DFT results

[PBEsol on HSE06 geometries] monoclinic HfO2 in P2_1/c, complex formed by a tin substitutional on hafnium and a tungsten substitutional on hafnium, charge 0, spin 1, about C1 symmetry, nucleus: O with 1 W at 2.04 Å, 1 Hf at 2.05 Å and 1 Sn at 2.10 Å, 2.04 Å from the atom with the most spin: ¹⁷O Fermi contact term = 1.96 MHz, ¹⁷O anisotropic HFCC A_aniso (A∥ = A_iso + 2A_aniso) = -4.28 MHz, nuclear quadrupole coupling constant of ¹⁷O = 3.00 MHz, site spin magnetisation (Voronoi-cell integration) = 0.091 electrons
[DFT (PBEsol)] α-cristobalite SiO2(101) with 4.9 single silanols per nm², band of the Si-O stretch of OH bonded to Si (one mode per cell) at the reacting site after the step O-Hf(C5H5)(NMe2)(OH)* + H2O → O-Hf(C5H5)(OH)2* + HNMe2 (earlier: HfCp(NMe2)3 binds at O-H and loses NMe2 as HNMe2, then H2O replaces the grafted group's NMe2 with OH, releasing HNMe2), 1.6 nm² cell (remark: the product may have lower forms): mean internuclear distance r of the bonds taking part in the stretch = 1.626 Å